First-principles data

Li<sub>3</sub>AgCl<sub>4</sub> (P-43m); r2SCAN; stabilisation energy of the self-trapped hole relative to the delocalised hole: 0.57 eV; depth of the in-gap state of the self-trapped hole: 1.31 eV
LaO(OH) (Pnma); r2SCAN+rVV10; stabilisation energy of the self-trapped hole relative to the delocalised hole: 0.56 eV; depth of the in-gap state of the self-trapped hole: 1.93 eV
RbAlO2 (I-42d); r2SCAN; stabilisation energy of the self-trapped hole relative to the delocalised hole: 0.55 eV; depth of the in-gap state of the self-trapped hole: 1.50 eV
Rb<sub>4</sub>MgHgF<sub>8</sub> (Cmmm); r2SCAN+rVV10; stabilisation energy of the self-trapped hole relative to the delocalised hole: 1.42 eV; depth of the in-gap state of the self-trapped hole: 3.14 eV
Ca2(PO4)Br (Pbcm); r2SCAN; stabilisation energy of the self-trapped hole relative to the delocalised hole: 0.84 eV; depth of the in-gap state of the self-trapped hole: 2.12 eV
dolomite-type CaSn(BO<sub>3</sub>)<sub>2</sub>; r2SCAN; stabilisation energy of the self-trapped hole relative to the delocalised hole: 0.75 eV; depth of the in-gap state of the self-trapped hole: 2.02 eV
KTeF5 (Pnma); r2SCAN; stabilisation energy of the self-trapped hole relative to the delocalised hole: 1.47 eV; depth of the in-gap state of the self-trapped hole: 3.49 eV
NaScO2 (P63/mmc); r2SCAN; stabilisation energy of the self-trapped hole relative to the delocalised hole: 0.34 eV; depth of the in-gap state of the self-trapped hole: 1.31 eV
B2 rubidium chloride; r2SCAN+rVV10; stabilisation energy of the self-trapped hole relative to the delocalised hole: 0.81 eV; depth of the in-gap state of the self-trapped hole: 2.58 eV; energy barrier for small-polaron hopping of holes: 0.24 eV
Cs2NaYCl6 (Fm-3m); r2SCAN; stabilisation energy of the self-trapped hole relative to the delocalised hole: 1.04 eV; depth of the in-gap state of the self-trapped hole: 3.02 eV
Li2TiF6 (P-31m); r2SCAN; stabilisation energy of the self-trapped hole relative to the delocalised hole: 1.86 eV; depth of the in-gap state of the self-trapped hole: 4.15 eV; energy barrier for small-polaron hopping of holes: 0.18 eV
lead hexafluorozirconate (Cmme); r2SCAN; stabilisation energy of the self-trapped hole relative to the delocalised hole: 0.92 eV; depth of the in-gap state of the self-trapped hole: 2.51 eV
lithium tungstate (Fd-3m); r2SCAN; stabilisation energy of the self-trapped hole relative to the delocalised hole: 0.62 eV; depth of the in-gap state of the self-trapped hole: 2.03 eV
SrSbF<sub>5</sub> (Pbcm); r2SCAN+rVV10; stabilisation energy of the self-trapped hole relative to the delocalised hole: 1.34 eV; depth of the in-gap state of the self-trapped hole: 3.11 eV
MgZn2(CO3)3 (C2/c); r2SCAN+rVV10; stabilisation energy of the self-trapped hole relative to the delocalised hole: 0.48 eV; depth of the in-gap state of the self-trapped hole: 1.53 eV
LiYO2 (Pnma); r2SCAN; stabilisation energy of the self-trapped hole relative to the delocalised hole: 0.53 eV; depth of the in-gap state of the self-trapped hole: 1.63 eV